DFT results

CaCu₂GeSe₄ (I4̄, No. 82) / PBEsol / volume: 24.1 A^3/atom